First-principles data

Zn₂NiO₄ (No. 91), (001) surface plane, treated as non-magnetic / r²SCAN+U (remark: may be polar) / surface energy 1.4 J/m2
Zr₂Si₃ (No. 119) / r2SCAN / shear modulus 102 GPa / Young's modulus 244 GPa
Ba₃P (No. 12) / LDA / magnetic moment 0.0 μB/atom
Hg₂SnSiP₄ (No. 82) / r²SCANh / magnetic moment 0.0 μB/atom
SrLa₂Ta₂O₃N₄ (No. 36) / rev-vdW-DF2 / formation energy -2.3 eV/atom
MgNbO3 (R-3) / r2SCAN / bulk modulus 176 GPa
Al₂W₃(PO₄)₂S₆ (No. 150) / DD-r²SCANH with spin-orbit coupling / excess of the least direct gap over the band gap by DD-r2SCANH 0.08 eV
BaLa4Si3O13 (P-6), (0001) surface / r2SCAN / surface energy 0.8 J/m2
Sc₂TiO₅ (No. 36) / Boltzmann equation in the hybrid HSE06 / share of the lattice thermal conductivity that is tunnelling between modes at 300 K by the Boltzmann equation in HSE06 6.96 % / ratio of the best direction's lattice thermal conductivity to the worst's at 300 K by the Boltzmann equation in HSE06 1.24 / lattice thermal conductivity in HSE06 at 300 K in the worst direction 8.00 W/(m K) / mean width of the phonons, as a share of their frequency, at 300 K by the Boltzmann equation in HSE06 2.23 % / mean lattice thermal conductivity at 300 K by the Boltzmann equation in HSE06 9.18 W/(m K)
NaCuSb2 (Pna21), temperature: 900, bands: hse06, carriers: electrons, doping: 19 / r²SCAN's bands fitted to HSE06's (with spin-orbit coupling) / band gap of the bands used, in HSE06 with spin-orbit coupling 0.65 eV
Pr₂₃Ir₇Tl₄ (No. 186) / r2SCAN / bulk modulus 58 GPa
Y₂CSe (No. 166) / HSE06 / volume 20 Å³/atom